First-principles data

* Al3Se2S in Cm: PBE+D2 theoretical direct gap E$_g$,dir 1.382 eV